At the DFT-r2SCAN level, Ti2ScN in No. 65 shows a spectral reflectance R(λ) at 450 nm of 42 %, a spectral reflectance R(λ) at 550 nm of 54 %, a spectral reflectance R(λ) at 633 nm of 58 % and a spectral reflectance R(λ) at 650 nm of 58 %. At the DFT-r2SCAN level, Pd6Sc5Ca in No. 65 shows a spectral reflectance R(λ) at 450 nm of 32 %, a spectral reflectance R(λ) at 550 nm of 42 %, a spectral reflectance R(λ) at 633 nm of 60 % and a spectral reflectance R(λ) at 650 nm of 63 %. According to DFT-r2SCAN, Sc5Cu4Au in P4/mmm has a spectral reflectance R(λ) at 450 nm of 28 %, a spectral reflectance R(λ) at 550 nm of 36 %, a spectral reflectance R(λ) at 633 nm of 49 % and a spectral reflectance R(λ) at 650 nm of 51 %. According to DFT-r2SCAN, Al2Hf in No. 141 has a spectral reflectance R(λ) at 450 nm of 55 %, a spectral reflectance R(λ) at 550 nm of 54 %, a spectral reflectance R(λ) at 633 nm of 56 % and a spectral reflectance R(λ) at 650 nm of 57 %. According to DFT-r2SCAN, MoZrSi in No. 62 has a spectral reflectance R(λ) at 450 nm of 50 %, a spectral reflectance R(λ) at 550 nm of 54 %, a spectral reflectance R(λ) at 633 nm of 53 % and a spectral reflectance R(λ) at 650 nm of 53 %. At the DFT-r2SCAN level, Al2AuZr2 in No. 12 shows a spectral reflectance R(λ) at 450 nm of 45 %, a spectral reflectance R(λ) at 550 nm of 47 %, a spectral reflectance R(λ) at 633 nm of 53 % and a spectral reflectance R(λ) at 650 nm of 54 %. According to DFT-r2SCAN, Ga4AuPd in No. 141 has a spectral reflectance R(λ) at 450 nm of 64 %, a spectral reflectance R(λ) at 550 nm of 55 %, a spectral reflectance R(λ) at 633 nm of 66 % and a spectral reflectance R(λ) at 650 nm of 68 %. According to DFT-r2SCAN, AlMg2La8 in No. 12 has a spectral reflectance R(λ) at 450 nm of 66 %, a spectral reflectance R(λ) at 550 nm of 68 %, a spectral reflectance R(λ) at 633 nm of 68 % and a spectral reflectance R(λ) at 650 nm of 67 %. At the DFT-r2SCAN level, Zn2Rh5Y2Sb in No. 127 shows a spectral reflectance R(λ) at 450 nm of 46 %, a spectral reflectance R(λ) at 550 nm of 54 %, a spectral reflectance R(λ) at 633 nm of 59 % and a spectral reflectance R(λ) at 650 nm of 59 %. At the DFT-r2SCAN level, Mg2Au4Al3 in Cmce shows a spectral reflectance R(λ) at 450 nm of 59 %, a spectral reflectance R(λ) at 550 nm of 61 %, a spectral reflectance R(λ) at 633 nm of 70 % and a spectral reflectance R(λ) at 650 nm of 71 %. At the DFT-r2SCAN level, Al2VTi in No. 123 shows a spectral reflectance R(λ) at 450 nm of 51 %, a spectral reflectance R(λ) at 550 nm of 53 %, a spectral reflectance R(λ) at 633 nm of 53 % and a spectral reflectance R(λ) at 650 nm of 53 %. At the DFT-r2SCAN level, InZnAu14 in No. 123 shows a spectral reflectance R(λ) at 450 nm of 47 %, a spectral reflectance R(λ) at 550 nm of 60 %, a spectral reflectance R(λ) at 633 nm of 88 % and a spectral reflectance R(λ) at 650 nm of 89 %.